Calculated properties

Calculations on IrTiSi4 (R-3m) with PBEsol yield a density of states within about 0.2 eV of the Fermi level of 0.372 states/eV per atom.